transition-state theory on optB88-vdW//r2SCAN+rVV10 (no better than guessing on published processes) gives the initial uptake of bis(ethylcyclopentadienyl)ruthenium after the inhibitor butanethiol (100 Pa; a layer with a one-molecule gap in each cell wherever it stays) on wurtzite CoO(0001) with 5.7 bridging OH per nm² (a model of cobalt's native oxide) versus methylated amorphous SiO2 (a model of SiOCH), with 2.8 Si-CH3 and 1.4 OH per nm² (p_precursor = 10 Pa) (remark: r2SCAN+rVV10 missed its lab check on sticking probabilities; first steps on ideal surfaces, not a film's selectivity; one patch of a glass that a learned potential made; the limits are for a further step that takes 1 s or no time; the slab may have a lower form; this approach missed its lab check on selectivity; this method nearly closes the oxide's gap; uptake on SiOCH may be too high; uptake on oxidised Co may be too low) a lower-bound estimate of the decadic logarithm of the uptake-rate ratio of oxidised Co to SiOCH at 150 °C of -20.3 and an upper limit of log10 of the uptake rate on oxidized Co over that on SiOCH at 150 °C of -16.6.